Computed values

crystal, case, functional, remark, segregation energy from a substitutional site in bulk Cu (negative if bound) [eV]
Pd at the Σ5 (310)[001] symmetric tilt grain boundary in fcc Cu, "substituting on the most open Cu site, one solute atom per 0.81 nm²", r2SCAN, this method missed its lab check, -0.47